formula; space group; case; method; result
Th2W2O7; Fd-3m; -; DFT-r2SCAN; "density 10.51 g/cm^3; energy relative to competing phases 422 meV/atom; cohesive energy per atom 7.06 eV per atom"
TiSn2O4; C2/m; -; DFT-r2SCAN; net spin moment 0.00 μB/atom
TiNb2O7; C2/c; non-spin-polarized; r²SCAN+rVV10; theoretical E_gap 2.67 eV
beta-NaFeO2-type MgSnN2; -; -; DFT-r2SCAN; "density 5.10 g/cm^3; energy relative to competing phases -111 meV/atom; cohesive energy per atom 4.14 eV per atom"
Ba2Sr2BeO5; C2/m; -; the learned potential PET-MAD, at its own relaxed structure and not DFT's; "MLIP-relaxed volume 16.38 Å3/atom; MLIP formation energy (MLIP-relaxed structures) -2.892 eV per atom; energy relative to competing phases from a machine-learning potential at its own optimized geometries 52 meV/atom"
Na3NbO4; I-42m; -; DFT-r2SCAN; ΔHf -2.37 eV per atom
CaZn3S4; P3m1; -; DFT-r2SCAN; atomic volume 20.8 Å3/atom
InAlAs2; Pna21; -; DFT-r2SCAN; "modulus of rigidity 36 GPa; E 91 GPa"